Computed values

Q: What does HISS give for the BaMgS₂ (001) surface (Pnma) (thickness t = 6.9 Å)?
A: The theoretical smallest direct gap is 3.719 eV.

Task: estimate the DFT (PBEsol) result for the LaNiBi (110) surface (F4̄3m) (thickness t = 11.7 Å) (remark: doubtful: the gap is so narrow that the bands may be crossed or inverted).
Answer: theoretical smallest direct gap 0.054 eV

Task: estimate the HSEsol result for Pb₃Se₂Te (P2/m).
Answer: theoretical smallest direct gap 0.532 eV

Task: estimate the HSE06 hybrid DFT result for the InNbO₄ (010) surface (P2/c) (thickness t = 5.8 Å).
Answer: theoretical smallest direct gap 4.800 eV